rev-vdW-DF2 gives the band of the O-H stretch of OH bonded to Ga (one mode per cell) at the reacting site before the step O-H* + Si(OEt)4 → O-Si(OEt)3* + EtOH on OH-terminated amorphous InGaZnO4 (6.9 OH nm⁻²) (cell area 1.2 nm²) (remark: such values missed their lab check in r2SCAN+rVV10; one small patch, and a learned potential made the glass) an ω_harm of 3670 cm^-1. r²SCAN predicts that the beryllium–vacancy complex (Be_In–V_P) in cubic indium phosphide (F-43m, cubic) (charge 0, Cs symmetry, local vibrational mode: the 2nd highest of 9) has a harmonic vibrational wavenumber of 556 cm^-1 and a harmonic wavenumber for a supercell of 64 lattice sites with single-k-point sampling of 549 cm^-1. rev-vdW-DF2 gives the band of the Si-O stretch of OH bonded to Si (the higher in wavenumber of 2 such; one mode per cell) on fully OH-covered Si-face 4H-SiC(0001) surface (one OH on each surface Si) (cell area 1.0 nm²) (remark: an idealized termination) an ω_harm of 910 cm^-1. PBEsol predicts that the band of the antisymmetric deformation of CH3 bonded to N (4 modes per cell) at the reacting site before the step SiMe3* → SiMe2* + Me* (earlier: SiMe3(NMe2) dissociates at its bond to NMe2) on bare Al(111) (1.1 nm² cell) (remark: such values missed their lab check in r2SCAN+rVV10) has an intensity-weighted centroid of the harmonic frequencies of 1407 cm^-1. rev-vdW-DF2 gives the band of the bend of OH bonded to two Hf (mixed with the antisymmetric Hf-O stretch of O bonded to three Hf; the 3rd highest in wavenumber of 4 such; 2 modes per cell) at the reacting site after the step O-H* + O-HfCl3* → (O)2HfCl2* + HCl (earlier: HfCl4 binds at O-H and loses Cl as HCl; one surface proton had also moved) on (001) facet of monoclinic HfO2 hydroxylated to 7.6 bridging OH sites per nm² (cell area 1.1 nm²) (remark: such values missed their lab check in r2SCAN+rVV10; the product may have lower forms) an intensity-weighted centroid of the harmonic frequencies of 717 cm^-1. RPBE at r2SCAN's lattice predicts that the fluorine–silicon complex (F_O–Si_Y) in cubic yttrium oxide (charge -2, C1 symmetry, local vibrational mode: the 2nd highest of 2 found about its light atoms, mainly a stretch of O-Si) (remark: its lab check passed, but had no case like this; the structure may be metastable in r2SCAN; may lie within the host's longitudinal optical band) has a harmonic vibrational wavenumber of 617 cm^-1. PBEsol gives the band of the Si-O stretch of O bonded to Mo and Si (mixed with the Mo-O stretch of O bonded to Mo and Si; one mode per cell) at the reacting site before the step O-MoOCl3* + H2S → O-MoOCl2(SH)* + HCl (earlier: MoOCl4 binds at O-H and loses Cl as HCl) on α-cristobalite SiO2(101) with 4.9 single silanols per nm² (1.6 nm² cell) (remark: such values missed their lab check in r2SCAN+rVV10) an ω_harm of 945 cm^-1. r2SCAN+rVV10 predicts that a gain peak (mostly the antisymmetric C-H stretch of CH3 bonded to N; the 3rd highest in wavenumber of 3 such) in the infrared difference spectrum (after less before, reacting groups only, field normal to the surface, 20 cm-1 line width) of the step Hf(NMe2)4 → Hf(NMe2)3* + NMe2* on bare GaN(10-10) (1.0 nm² cell) (remark: the product may have lower forms) has an ω_harm of 2986 cm^-1.